First-principles data

When an O atom (bonded to 1 Ga and 3 Zn at 1.86 to 2.07 Å) in InGaZnO₄ (amorphous, low density, 4.75 g/cm³) (melt-quench model no. 4, without defects) is calculated with r2SCAN with semicore states (remark: such values missed their lab check; a learned potential made the glass), the ¹⁷O quadrupolar coupling constant C_Q is -1.55 MHz.
When tricarbonyl(trimethylenemethane)ruthenium adsorbed on a full inhibitor layer of 1,2,4-triazole (bound by triazole + OH* → C2H2N3* + H2O; 3.4 per nm²) on amorphous SiO2 with 4.1 OH per nm² (1.45 nm² cell) is calculated with transition-state theory on ωB97M-V//r2SCAN+rVV10 (remark: not checked against measurements; one patch of a glass that a learned potential made; the slab has a lower form; with estimated vibrations), the molecular desorption activation energy from the local Arrhenius slope at 250 °C is 0.53 eV, the log10 of the molecular desorption rate constant in s⁻¹ at 150 °C is 11.2 and the log10 of the molecular desorption rate constant in s⁻¹ at 250 °C is 12.5.
We ran DFT (r2SCAN) on manganese on the gallium site (MnGa) in monoclinic Ga₂O₃ (on Ga bonded to 6 O at 2.00 Å on average, magnetization 3 μB per cell at charge +1 and 4 μB per cell at charge 0) (remark: such barriers missed their lab check, and real ones can be far lower) and found that its classical electron-capture energy barrier from the crossing of the configuration-coordinate curves, initial charge +1 is 0.00 eV and its Marcus barrier for conduction-band electron capture by the +1 charge state is 0.00 eV.
We ran B2GP-PLYP-D3(BJ)//ωB97X-D3(BJ) on the vapor-phase elimination of atomic I from NI₂ to give NI (remark: not checked against measurements) and found that its D_0 is 1.27 eV.
We ran PBEsol + Landauer transport on Ni at the symmetric Σ7 (213̄0)[0001] tilt GB in hexagonal close-packed Ru (solute in place of Ru, solute density per area 1.64 nm⁻²) (remark: the same calculation in r2SCAN missed its lab check on pure metals' clean boundaries; may not be converged) and found that its solute-induced increase in specific grain boundary resistance is -0.007 fΩ m², its area-specific resistance is 0.573 fΩ m², its average probability of electron reflection is 45.5 % and its Landauer conductance per unit area is 0.7946 ×10¹⁵ S/m².
We ran r2SCAN ΔSCF on r2SCAN+rVV10 geometries on an N atom (in C6H18HfN3; bonded to 2 C and Hf; one of 3 alike) of the adsorbed product of the step N-H* + Hf(NMe2)4 → N-Hf(NMe2)3* + HNMe2 on (101̄0) face of beta-Si₃N₄ bearing 4.5 NH₂ and 4.5 NH species per square nanometre (coverage 0.76 × 10¹⁴ cm⁻²) (remark: its lab check passed, but had no case like this; the product may have lower forms) and found that its N 1s binding energy (referenced to the vacuum level of the adsorbate-free surface, calibrated to one measured line) is 401.55 eV, its N 1s chemical shift referenced to the substrate's own N 1s line is 0.20 eV, its N 1s BE shift from the substrate line (initial-state part only) is 0.00 eV and its final-state component of the N 1s CLS (referenced to the substrate line) is 0.20 eV.
When the ruthenium interstitial (Ruᵢ) in monoclinic HfO₂ is calculated with hybrid DFT (HSE06) (remark: a lower state may be missing; this method missed its lab check), the highest stable charge state is 4 e and the lowest stable defect charge state is -2 e.
When the gas-phase DEA reaction Si(SiH₃)F₂ + e⁻ → Si(SiH₃)F⁻ + F is calculated with CCSD(T)//ωB97X-D3(BJ) (remark: not checked against measurements), the thermodynamic threshold (T = 0 K) is 4.10 eV.
We ran HISS on interstitial O near the interface of amorphous HfO2 on amorphous InGaZn4O7 (3.3 Å into the amorphous InGaZn4O7 from interface 1, bonded to 1 O + 2 Zn at charge 0, bonded to 1 Hf + 3 Zn at charge -2) (remark: one site in one model; includes a wider rearrangement of the stack; the defect moves or rebonds away from this site; not converged with the cell's size; its depth differs with its charge; the same calculation in HSE06 missed its lab check) and found that its effective correlation energy U_eff at charge state -1 is -0.65 eV.
When the reaction CH3* + H* → CH4(g) (recombinative desorption) at two bonded surface atoms (Ga-CH3 and As-H) on otherwise clean GaAs(110) (1.35 nm² cell) is calculated with transition-state theory on HSE06-D3(BJ)//r2SCAN+rVV10 (remark: r2SCAN+rVV10 missed its lab check on barriers; a higher saddle may lie on the way), the log₁₀ of the first-order rate constant for barrier crossing at 400 °C, in s⁻¹ is 1.3, the log₁₀ of the first-order rate constant for barrier crossing at 550 °C, in s⁻¹ is 3.5 and the log₁₀ of the first-order rate constant for barrier crossing at 700 °C, in s⁻¹ is 5.0.
When tetragonal WSi₂ ((111) single crystal, in-plane transport perpendicular to [11̄0], fully diffuse surface scattering (p = 0)) is calculated with r2SCAN + a Boltzmann size-effect model (remark: not checked against measurements; its bulk resistivity comes from a calculation that missed its lab check), the line resistivity at 295 K (5 nm CD, aspect ratio 1) is 76.3 μΩ cm, the line resistivity at 295 K (10 nm CD, aspect ratio 1) is 42.2 μΩ cm and the line resistivity at 295 K (20 nm CD, aspect ratio 1) is 25.1 μΩ cm.
We ran r2SCAN+rVV10 on acetone adsorbed on bare α-MoO3(010) (molecular adsorption, coverage 0.77 nm⁻²) and found that its adsorbate net charge from Bader analysis is 0.04 e and its change in vacuum level on adsorption is -0.90 eV.
When the gas-phase reaction CH3CHNH → CH3CHN + H is calculated with ωB97M-V//PBE0-D3(BJ), the ΔH_rxn at 298 K is 375.2 kJ mol⁻¹.
We ran CCSD(T)//ωB97X-D3(BJ) on electron-impact cracking of ReOF₂ gas to ReOF⁺ + F + 2e⁻ (remark: not checked against measurements; some of this molecule's thresholds have a large triples correction) and found that its thermodynamic threshold (T = 0 K) is 14.52 eV.
When an ordered monolayer of the thiol C2H6S (R-SH → RS* + H*, R = ethyl, H* on a surface anion) on bare (101)-oriented anatase TiO₂ substrate (coverage 5.17 molecules nm⁻², 2 per surface cell) is calculated with BEEF-vdW on rev-vdW-DF2 geometries (remark: not checked against measurements; protons moved, so the layer isn't quite the equation's product), the average reaction energy per adsorbate (uncoated surface and gas as reference, negative = favourable) is -0.49 eV.
We ran hybrid DFT (HSE06) on a Si dangling bond (backed by three O) with added H near the interface of nitrided SiO2 on Si0.75Ge0.25(110) strained to Si (distance from interface 1 into the amorphous SiO₂: 6.1 Å) (remark: one site in one model; a lower structure may be missing; this method missed its lab check) and found that its E_b(H) at constant q = 0 (vs. free H atom, E_b > 0 means bound) is 4.21 eV, its H binding energy E_b (free-atom reference, E_F at the Si₀.₇₅Ge₀.₂₅ VBM, positive = bound) is 4.12 eV, its binding energy with respect to free atomic hydrogen for a mid-gap Fermi level in Si₀.₇₅Ge₀.₂₅ (positive means favourable) is 4.21 eV and its energy cost of removing the bound H as a free atom with E_F at the conduction band edge of Si₀.₇₅Ge₀.₂₅ is 4.21 eV.
When tetrakis(dimethylamido)hafnium adsorbed on a full inhibitor layer of trimethoxy(propyl)silane (bound by Si(nPr)(OMe)3 + H* → SiC5H13O2* + CH4O; 2.3 per nm²), less one molecule per cell, on hydroxylated m-ZrO₂(1̄11) with 4.5 bridging OH/nm² (cell footprint 1.33 nm²) is calculated with HSE06-D3(BJ)//r2SCAN+rVV10 (remark: not checked against measurements), the adsorption energy of the intact molecule, negative when bound is -2.45 eV.
When the removal of one surface atom as MoCl5(g) on initially bare Mo(100), after adsorbing 20.2 Cl per nm² (0.79 nm² cell) is calculated with rev-vdW-DF2//r2SCAN+rVV10 (remark: not checked against measurements; a rebuilt layer, which a real surface needn't reach; an upper bound; its electronic state is in doubt; r2SCAN+rVV10's magnetism here may be an artefact), the energy of removal at the most favourable site found, using surface ligands where any are needed is 2.63 eV.
When the etch step (*Si)SiF3 + HF(g) + HF(g) → *SiH + HF(g) + SiF4(g) (HF breaking the last Si-Si back bond, with a second HF as the proton's relay; once the site has reacted with 2 HF) on Si(111) with one H bonded to every outermost Si atom (simulation cell with a 1.15 nm² cross-section parallel to the surface) is calculated with transition-state theory on ωB97M-V//r2SCAN+rVV10 (remark: r2SCAN+rVV10 missed its lab check on barriers), the log10 of the first-order rate constant in s⁻¹ for reaction of the adsorbed reactant at 25 °C is -17.6, the log10 of the first-order rate constant in s⁻¹ for reaction of the adsorbed reactant at 250 °C is -5.0 and the log10 of the first-order rate constant in s⁻¹ for reaction of the adsorbed reactant at 600 °C is 1.8.
We ran transition-state theory on ωB97M-V//r2SCAN+rVV10 on the reaction SiH3Me → SiH2Me* + H* (SiH3Me = methylsilane) on amorphous Al₂O₃ surface bearing 7.2 OH groups per nm² (1.11 nm² surface unit cell, gas-phase pressure of 10 Pa) (remark: r2SCAN+rVV10 missed its lab check on sticking probabilities; includes a surface proton's move; one patch of a glass that a learned potential made; the product can fall back, so it assumes a further step that takes 1 s; the slab has a lower form; with estimated vibrations) and found that its lg(r_net / s⁻¹) per site, competing pathways excluded, T = 150 °C is -18.1, its lg(r_net / s⁻¹) per site, competing pathways excluded, T = 250 °C is -17.4, its lg(r_net / s⁻¹) per site, competing pathways excluded, T = 350 °C is -16.9 and its lg(r_net / s⁻¹) per site, competing pathways excluded, T = 450 °C is -16.5.
When interstitial O in rutile SnO2 (P42/mnm) (in its lowest form at each charge) is calculated with DD-r2SCAN (remark: not checked against measurements), the relaxation volume of the defect with charge 0 is 5.7 Å3, the dE_f/dε for biaxial strain in the (001) plane, tension positive, q = 0 is -50 meV/% and the formation energy change per unit tensile strain under [100] uniaxial stress, defect charge 0 is -10 meV/%.
We ran r2SCAN+rVV10//rev-vdW-DF2 on HCHO* → CH₂* + O* on the Al-terminated Al₃Ti(110) surface (remark: not checked against measurements) and found that its ΔE_r (each adsorbed species calculated separately) is -1.91 eV.
We ran rev-vdW-DF2 on solid Al2(C6H14NO)2(Me)4 (C6H14NO has SMILES CNCC(C)(C)C[O-]) (molecular crystal in the P21/c structure, primitive cell of 2 formula units) and found that its average length of the Al–O bonds is 1.919 Å, its average length of the Al–C bonds is 2.009 Å, its average length of the Al–N bonds is 2.194 Å, its closest approach of carbon and hydrogen atoms in different molecules is 2.46 Å, its shortest intermolecular H···H distance is 2.04 Å and its closest approach of nitrogen and hydrogen atoms in different molecules is 2.83 Å.
We ran RPBE on r2SCAN geometries on tin diffusion by exchange with a vacancy in TiSi₂ (Fddd, No. 70) (substitutional on the Si site, paired with V_Si, lattice parameters a < b < c) (remark: not checked against measurements; activation energies built on it missed their lab check) and found that its activation energy for migration within the (001) plane is 0.86 eV, its upper limit on the migration energy for diffusion in all three dimensions is 0.91 eV and its peak energy of the highest impurity–vacancy exchange step, measured from the most strongly bound impurity–vacancy pair is 0.74 eV.